Calculated properties

Q: What does r2SCAN+rVV10 and r2SCAN give for BaBi$_{4}$Mg$_{5}$ [P$\bar{3}$m1, No. 164]?
A: The hole polaron mass is 0.23 m_e.

Task: estimate the r2SCAN meta-GGA result for AgAuF3 [P21/c].
Answer: field gradient Vzz (Au) -7.45 ×10²¹ V/m², field gradient's asymmetry (Au) 0.66, quadrupole coupling size (Au) 98.5 MHz and highest NQR line (Au) 52.8 MHz

Task: estimate the r2SCAN+rVV10 result for single-layer WS$_{2}$ in contact with 1T-TaSe$_{2}$.
Answer: change of vacuum level on adding the sheet -0.080 eV

Task: estimate the HSE06 + spin-orbit coupling result for holes in half-Heusler TaCoSn [F-43m].
Answer: highest power factor over relaxation time (300 K) 49 ×10¹⁰ W/(m K² s), highest power factor over relaxation time (600 K) 120 ×10¹⁰ W/(m K² s) and highest power factor over relaxation time (900 K) 150 ×10¹⁰ W/(m K² s)